At the HSE06 on r²SCAN geometries level, an O atom (bonded to 1 In, 1 Ga and 1 Zn; 3.62 Å from the defect) at interstitial H (charge -1; as H on metal; nearest metals In at 1.8 Å, Ga at 3.0 Å, Ga at 3.0 Å, In at 3.0 Å and Zn at 3.1 Å) in underdense amorphous InGaZnO4 of density 4.75 g/cm³ (remark: such values missed their lab check; a learned potential made the glass; usually not the lowest form at this charge) shows an oxygen-17 quadrupolar coupling C_Q of -4.58 MHz.